harmonic transition-state theory on r²SCAN+rVV10//rev-vdW-DF2 predicts that the surface reaction AlH(CH3)2Cl* → AlH(CH3)2* + Cl* over θ-CuAl2(101) (Al/Cu termination) (remark: the same calculation in rev-vdW-DF2 missed its lab check on barriers) has a log10 of the backward rate constant in site⁻¹ s⁻¹ at 300 °C and unit coverages of 8.9.
harmonic transition-state theory on optB88-vdW//rev-vdW-DF2 gives the reaction SiH2* → SiH* + H* on Rh(100) (remark: the same calculation in rev-vdW-DF2 missed its lab check on barriers; no saddle, as the path falls straight to the products; a reactant or product has no intact minimum) a log10 of the backward rate constant in site⁻¹ s⁻¹ at 300 °C and unit coverages of -0.2.